formula & symmetry & system & method & remark & result \\
\hline
Ti3C2Si & P6_3/mmc, no. 194 & Ga(Si), substituted fraction x = 1/8 & HSE & doubtful: it includes the strain energy of another functional's geometry & substitutional energy -0.01 eV \\
U4PdPt3Au16 & P-43m & - & SevenNet-0 (machine-learned potential) & - & volume 19.9 A^3/atom \\
HfZrZn4 intermetallic & F-43m, no. 216 & neutral Va(Zr), 24-atom host supercell & r²SCAN & - & mean radial displacement of the defect's first coordination shell (positive outward) -0.026 Å; maximum displacement of a host atom from its unrelaxed position 0.204 Å \\
Ti2GaN & P63/mmc & Hg substituting for Ga, 1 in 8 & OFR2 & - & DOS within ~0.4 eV of EF 0.439 states/eV per atom \\
BaCaMgAu2 intermetallic & I-4m2, no. 119 & Zn(Mg), substituted fraction x = 1/5 & GGA-PBEsol & - & DOS within ~0.4 eV of EF 0.612 states/eV per atom \\
BaSnF6 & Fm-3m & (001) surface, 9.1 Å film & HSE & - & specific surface energy 0.23 J m⁻² \\
Co3AuSn2 intermetallic & - & (10-10) film, ~11 Å thick, indexed on the ordered crystal's axes, outermost Sn replaced by In & HSE & doubtful & work function Φ 4.24 eV \\
Ti5CuSb2 (titanium copper antimonide) & C2/c, no. 15 & Li(Cu), substituted fraction x = 1/4 & HSE & - & substitutional energy 1.08 eV \\